Calculated properties

tetragonal Fr2CuCl5 in P4/mmm, #123 (+0.75% (001) biaxial strain) was studied in DFT-r2SCAN (remark: doubtful: the k-mesh, or the interpolation on it, may be too coarse), where its magnetization M equals 0.2 μB/atom.
Within DFT-PBEsol, tetragonal TiMnFe2Ir2Al2 in P-4m2, #115 (P-4m2 ordered phase, 100% dissimilar pairs) is found to have a V/N of 13 Å³/atom.
Within SevenNet-0 (machine-learned potential), hexagonal SnHg2F6 in P-62m, #189 is found to have a V/N of 17 Å³/atom.
TaW2Ti4Nb2 in C2/m was studied in DFT-r2SCAN, where its heat of formation equals 0.0 eV/atom.
Within DFT-PBEsol, monoclinic NaMnO2 in P2/c, #13 is found to have a heat of formation of -1.8 eV/atom.
orthorhombic MnGeO2 in Cmc2_1, #36 (-1% (010) biaxial strain) was studied in LDA+U, where its magnetization M equals 0.0 μB/atom.
ThSi2-type YSi2 in I41/amd was studied in LAK (remark: doubtful: it includes the strain energy of another functional's geometry), where its heat of formation equals -0.5 eV/atom.
Within DFT-PBEsol, O'3-NaNiO2 in C2/m, #12 is found to have a magnetization M of 0.2 μB/atom.
monoclinic Al6N2P3Sb in Pm, #6 was studied in DFT-PBEsol, where its DOS within ~0.4 eV of E_F equals 0.100 states/eV per atom.
tetragonal CaNi2Al in P4/mmm, #123 was studied in WC, where its DOS within ~0.2 eV of E_F equals 0.573 states/eV per atom.
rhombohedral NiGaGe2O6 in R3, #146 (keeping the NiGaPb2O6 lattice) was studied in DFT-r2SCAN, where its DOS within ~0.2 eV of E_F equals 0.266 states/eV per atom, its spin polarization ratio near the Fermi energy equals 2.34 % and its maximum spin magnetic moment on a single atom equals 1.681 Bohr magnetons.
Within DFT-PBEsol, hexagonal CePt2Zn3 in P6/mmm, #191 ((0001)-plane biaxial strain: -3%, cell clamped out of plane) is found to have a ⟨d_NN⟩ of 2.634 Å, a shortest center-to-vertex distance in the Zn coordination polyhedron of 2.553 Å and a largest Zn–ligand distance in the first coordination shell of 2.598 Å.